Calculated properties

- tetragonal BiOBr (001)/rhombohedral NaInS2 (10-14) interface: r2SCAN+rVV10 with HSE06 band edges valence offset (film less substrate) -2.02 eV, conduction offset (film less substrate) -2.02 eV
- monolayer BiTeCl stacked on monolayer PdS2: r2SCAN+rVV10 binding energy 11.2 meV/Å², spacing 3.18 Å, interface dipole -0.00949 eV
- body-centered cubic Ta (100) on top of rhombohedral GeTe (11-20), fit 2: r2SCAN+rVV10 with HSE06 band edges (remark: this method failed a lab check: a barrier's change between two metals on one substrate) electron barrier 0.890 eV
- cubic SrTe (100)/cubic CdTe (110) interface, fit 2: r2SCAN+rVV10 with HSE06 band edges valence offset (film less substrate) 0.0492 eV, conduction offset (film less substrate) 0.956 eV